| compound | symmetry | case | theory | remark | net magnetization [Bohr magnetons per atom] | experiment |
|---|---|---|---|---|---|---|
| tetragonal PbVO3 | - | +2.25% (001) biaxial strain, out-of-plane dimension fixed | PBEsol | - | 0.00 | - |
| TaFeAs | Pnma | - | PBE | - | 0.00 | - |
| Li3Ga2FeS6 | - | isolated sheet | PBEsol | not the ground state | 0.42 | - |
| Fe3Pt4Ni5 | Amm2, no. 38 | +3% equibiaxial strain in (010) | PBEsol | - | 1.18 | - |
| VRuNb2O8 | Immm, no. 71 | +1% equibiaxial strain in (001) | PBEsol | doubtful | 0.05 | - |
| Cd4Mn2Se3Te3 | Pm, no. 6 | -3.6% equibiaxial strain in (001) | r²SCAN | - | 0.83 | - |
| Na2CoRuO4 | C2/m | +0.8% biaxial strain in the (100) plane | PBE | - | 0.60 | - |
| TiCrCN | R3m, no. 160 | using the TiWCN cell parameters | PBEsol | - | 0.51 | - |
| InFePBr | P4mm, no. 99 | using the InScPBr cell parameters | LDA | - | 0.85 | - |
| KMnZr2F11 | P-1, no. 2 | - | PBE+U | - | 0.33 | - |
| La2Mn3Ir3Ge4 | P2/m, no. 10 | - | PBEsol | - | 0.56 | - |
| MgLa2MoO6 | R-3, no. 148 | - | PBE | - | 0.20 | - |
| MnP2FeO6 | R3 | - | PBE | - | 0.10 | - |
| cubic SRO | - | - | WC | doubtful | 0.29 | SrRuO3 (Pnma): saturation moment per atom = 0.32 μB |
| Mg2RuO4 | Cmce, no. 64 | - | PBE | doubtful: the run may have ended in a false, metastable or unconverged electronic or spin state | 0.00 | - |
| CuFe2Sb2O8 | P-1, no. 2 | - | PBE+U | - | 0.00 | - |